Computed values

## LiNaSb2Se4 (P21/m), 2 + 2 superlattice
DFT (PBE) results
electron effective mass m*: 0.08 m_e

## Br6MgSn2 (P-31m)
PBEsol+D3(BJ) results
electron effective mass m*: 0.33 m_e

## BiLi2NbO6 (R-3), 1 + 1 superlattice
PW91 results
electron effective mass m*: 0.71 m_e

## Zn2AlInP2S2 (R3m), 2 + 2 superlattice
DFT (PBEsol) results
electron effective mass m*: 0.15 m_e

## 4H-SZn (P63mc)
DFT (LDA) results
electron effective mass m*: 0.17 m_e
experiment: SZn (phase not stated): electron mass 0.28 m_e (at Γ)

## Ba2SeTe (P4/nmm), 4 + 4 superlattice
DFT (LDA) results
remark: doubtful
electron effective mass m*: 0.36 m_e

## Sc2O3 (P-3m1)
RPBE+U results
electron effective mass m*: 0.95 m_e

## Sn2Ge2TeSSe2 (Pm), 1 + 1 superlattice
MS2 results
electron effective mass m*: 0.23 m_e